DFT results

Formula	Space group	System	Method	Remark	Highest Γ-point phonon frequency [cm^-1]
ordered NbAs0.5P0.5	Pc, #7	[100]–[010] shear strain: +5.4%	PET-OMat-S+D3(BJ) (machine-learned potential)	without LO-TO splitting	378